First-principles data

tetragonal Ca4BiPO (No. 107); r2SCAN; mean Bader basin volume (Ca): 14.4 Å³; mean Bader basin volume (Bi): 54.5 Å³; mean Bader basin volume (P): 42.4 Å³; mean Bader basin volume (O): 16.0 Å³